{"compound": "CaIr4Si2", "space_group": "P42/mnm", "system": "(001) surface, 7.6 Å film", "method": "DFT-r2SCAN", "mean distance to the closest neighbouring atom [Å]": 2.452, "distance between the top and bottom atomic planes of the slab [Å]": 5.737, "shortest interatomic distance d_min [Å]": 2.319}
{"compound": "In4AlP4Sb", "space_group": "Cm", "system": "(11-20) surface, 4.2 Å film", "method": "DFT-r2SCAN", "mean distance to the closest neighbouring atom [Å]": 2.465, "distance between the top and bottom atomic planes of the slab [Å]": 3.379, "shortest interatomic distance d_min [Å]": 2.291}
{"compound": "NbW4Mo5", "space_group": "P4/mmm, No. 123", "system": "(110) face, 8.9 Å film", "method": "DFT-r2SCAN", "mean distance to the closest neighbouring atom [Å]": 2.660, "distance between the top and bottom atomic planes of the slab [Å]": 6.766, "shortest interatomic distance d_min [Å]": 2.627}
{"compound": "TiNb4Ge3", "space_group": "I4/mcm, No. 140", "system": "(101) face, 11.2 Å film", "method": "DFT-r2SCAN", "mean distance to the closest neighbouring atom [Å]": 2.632, "distance between the top and bottom atomic planes of the slab [Å]": 9.749, "shortest interatomic distance d_min [Å]": 2.574}